Calculated properties

4H-SiC, Al at the C position (Al(C)), 4H, hexagonal C site, charge state -1
functional: PBEsol (partly with r²SCAN force constants) + T-matrix
remark: not checked against measurements; the defect's scattering is probably a little low; a weak resonance can come from the cell's size; from a small supercell, whose images affect the defect strongly
resonance frequency for phonon scattering: 5.3 THz